Simulation summary

Within PBE, W$_{3}$ZrGeSi$_{4}$ (Cm) (remark: doubtful: it includes the strain energy of another functional's geometry) is found to have a mixing energy relative to W$_{3}$Ge$_{2}$Si$_{4}$ and W$_{3}$Zr$_{2}$Si$_{4}$ in the C2/m structure of 10.80 meV per atom.